Simulation summary

| Formula | System | Theory | Remark | log10 kf(200 °C) in s⁻¹ | log10 kf(300 °C) in s⁻¹ | log10 kf(400 °C) in s⁻¹ |
|---|---|---|---|---|---|---|
| reaction Ru(PhEt)(chd)* → Ru(cyclo[C(CH2CH2)CHCHCHCHCH])(chd)* + H* on Ru(10-15) precovered with 5.9 CO per nm² | 1.69 nm² cell, PhEt: ethylbenzene, chd: 1,3-cyclohexadiene | harmonic transition-state theory on RPBE//rev-vdW-DF2 | a bond is so stretched that an adsorbate may be little more than its pieces; an adsorbate's ring lies on the surface, and has nearly left its metal; may be too fast, as any rise to the separated fragments isn't counted; the reactant is unbound in this method, so this means little | 2.6 | 4.3 | 5.6 |